Calculated properties

Crystal, Symmetry, System, measured, Theory, Remark, Result
Ni2SeO, Fmmm, -, -, r²SCAN+rVV10, doubtful: the cell and its end members may not have kept one structure, formation energy referenced to the P42/mmc phases of NiO and NiSe 296.1 meV/atom
Ga2ZnSeS3, Cm, -, -, hybrid DFT (HSE06), -, V/N 21.9 Å^3/atom
CaAg2Ge2, I4/mmm, -2% uniaxial strain along [110], -, hybrid DFT (HSE06), without LO-TO splitting, maximum zone-center phonon frequency (no LO-TO splitting) 265 cm⁻¹
SnAg3F7, Cm, -, -, r²SCAN+rVV10, -, m_e* 0.49 m_e
rock-salt InSe, -, +0.75% (001) biaxial strain, "unstrained InSe (γ (3R), R3m): highest zone-centre phonon = 225 cm⁻¹ (single crystal, A1 nonpolar mode, Raman scattering)", DFT (r2SCAN), "doubtful: the k-mesh, or the interpolation on it, may be too coarse; without LO-TO splitting", maximum zone-center phonon frequency (no LO-TO splitting) 103 cm⁻¹
GaIr2Mg, P4/mmm, -, -, DFT (r2SCAN), -, wavenumber of the lowest-lying optical phonon at the Brillouin zone centre (negative if imaginary) 90.42 cm⁻¹
TiGe, P-6m2, fixed SnGe cell, -, MS-B86bl, -, magnetization M 0.25 μB/atom
SbRuO3, R3c, fixed SbCrO3 cell, -, HISS, -, average DOS within approximately ±0.4 eV of the Fermi level 0.263 states/eV per atom
CoRuTa, P6_3/mmc, P = 6 GPa, -, DFT (PBEsol), -, wavenumber of the lowest-lying optical phonon at the Brillouin zone centre (negative if imaginary) 92.24 cm⁻¹
CaPt2P4, I4/mmm, -, -, hybrid DFT (HSE06), -, formation energy per atom -0.65 eV per atom
SiGe, P3m1, -, -, DFT (r2SCAN), -, V/N 21.3 Å^3/atom
ZnCu2Ti3, P4/mmm, fixed Sc3Cu2Zn cell, -, AM05, -, average DOS within approximately ±0.2 eV of the Fermi level 1.222 states/eV per atom; spin polarization P close to the Fermi level -23.67 %; maximum atom-resolved spin moment 0.659 μB